Tl2Nb4O11(100) (C2), against: water | r2SCAN+rVV10 | ionization potential (semilocal DFT) 6.01 eV | electron affinity (semilocal DFT) 3.76 eV
Ni12Zn4C3 (Im-3m) | r2SCAN | bulk modulus K 205 GPa
zinc aluminum telluride (P-421m) | HSE06 | calculated minimum direct band gap 2.34 eV | calculated electronic band gap Eg with SOC included 2.10 eV | D_calc 4.80 g/cc | decomposition energy ΔEd (compound minus competing phases) 12 meV/atom; vs expt.: ZnAl2Te4 (defect chalcopyrite, I-4): density 4.95 g/cm³ (structure uncertain)
ordered W0.5Mo0.5O3 (P21) | r2SCAN+U+rVV10 | D_calc 6.13 g/cc | decomposition energy ΔEd (compound minus competing phases) 1 meV/atom
Ca2MgTeO6(11-1) (P21/c) | r2SCAN | surface energy per unit area 1.51 J m⁻²
Ca2Sc3Ge3 (P63/mcm) | r2SCAN | D_calc 3.92 g/cc | decomposition energy ΔEd (compound minus competing phases) 122 meV/atom | cohesive energy per atom 4.22 eV per atom | total DOS at the Fermi energy 0.15 per eV per atom
AlSeBr7 (Pc) | the Bethe-Salpeter equation (on r2SCAN's bands) | BSE-calculated electron–hole binding energy of the lowest-lying spin-singlet exciton 1.005 eV | first bright exciton energy above S1 76 meV | splitting between the lowest singlet and the first non-dark singlet 0.000 meV | total oscillator strength of the first bright excitonic transition 0.19 per nm³ | lowest bright exciton oscillator strength for optimally polarised light 0.6 per nm³ | ΔEST 409.6 meV
lithium gallium nitride (Ia-3) | a learned potential, on slabs that it relaxed and DFT didn't | weighted surface energy ⟨γ⟩ from the Wulff construction (slabs optimised with an ML potential, not with DFT) 1.04 J m⁻² | surface area share of the dominant form in the equilibrium morphology (slabs relaxed by ML potential, not DFT) 100 % | Wulff shape flatness (MLIP-relaxed slabs, no DFT relaxation) 1 | equilibrium morphology elongation (slabs optimised with an ML potential, not with DFT) 1 | ECS sphericity from MLFF-relaxed slabs without DFT relaxation 0.85
Zr2Si2SbTe (P4/nmm) | r2SCAN | D_calc 6.25 g/cc | decomposition energy ΔEd (compound minus competing phases) 8 meV/atom | cohesive energy per atom 5.02 eV per atom | total DOS at the Fermi energy 0.21 per eV per atom
AlNbCl8 (C2/m) | HSE06 | calculated minimum direct band gap 3.33 eV | calculated electronic band gap Eg with SOC included 3.25 eV
VNi (P4/mmm) | the RPA on formation and cohesion (on r2SCAN's orbitals) | compound formation energy from RPA total energies -0.14 eV per atom
HfZrO4 (C2/m) | r2SCAN | D_calc 6.51 g/cc | decomposition energy ΔEd (compound minus competing phases) 41 meV/atom | cohesive energy per atom 7.63 eV per atom
eta-carbide-type Ti3Cr3O | PBEsol | E_f -0.88 eV per atom
CaSc4In2S8 (Pm) | r2SCAN+rVV10 | calculated minimum direct band gap 1.38 eV
CrV2O4 (P1) | r2SCAN | D_calc 5.05 g/cc | decomposition energy ΔEd (compound minus competing phases) 101 meV/atom | cohesive energy per atom 5.83 eV per atom | total DOS at the Fermi energy 0.18 per eV per atom
TlAgSi2O6 (C2/c) | r2SCAN | atomic volume 12.5 Å³/atom
Hf2InB3 (C2/m), without spin polarization | r2SCAN | atomic volume 13.0 Å³/atom
K4TiSiAs4 (I222) | HSE06 | calculated energy gap 1.45 eV
AlWO4 (C2/m) | r2SCAN+rVV10 | E_f -2.76 eV per atom
palladium difluoride (I4/m) | r2SCAN | bulk modulus K 44 GPa
RhAuSn2 (P21/m) | r2SCAN | D_calc 11.23 g/cc | decomposition energy ΔEd (compound minus competing phases) 149 meV/atom | cohesive energy per atom 4.03 eV per atom | total DOS at the Fermi energy 0.44 per eV per atom
Y4AgGe2Si3 (R-3m) | r2SCAN | atomic volume 22.1 Å³/atom
Zr3Al2Si (Fddd) | r2SCAN | magnetization M 0.00 μB/atom
disodium tin hexahydroxide (R-3) | r2SCAN+rVV10 | atomic volume 9.2 Å³/atom
PtSbSiS4Br3 (P-1) | r2SCAN+rVV10 | D_calc 4.63 g/cc | decomposition energy ΔEd (compound minus competing phases) 30 meV/atom | cohesive energy per atom 3.63 eV per atom
Fe3SnGe(01-12) (R-3m) | r2SCAN | surface energy per unit area 1.25 J m⁻²
Sb2As2OSe2S3 (P21), S vacancy defect | the study of a defect in HSE06 (with r2SCAN+rVV10's lattice and size correction) | HSE06-calculated depth of the deepest anion vacancy defect level, measured from the nearer of the VBM and CBM 0.70 eV
La5W2O12 (C2/m) | r2SCAN+U | atomic volume 15.4 Å³/atom
zircon-type lanthanum orthovanadate, neutral O vacancy defect, O-rich growth conditions | PBE0 | E_f 5.15 eV
2H-moly disulfide | r2SCAN+rVV10 | E_f -0.99 eV per atom; vs expt.: formation enthalpy -276.1 kJ/mol (molybdenite, C7, 298.15 K)
Tc2AlGe3 (Amm2) | r2SCAN | atomic volume 14.4 Å³/atom
Mg11Zn4InS16 (I4/mmm) | r2SCAN | modulus of rigidity 53 GPa | Young's modulus E 131 GPa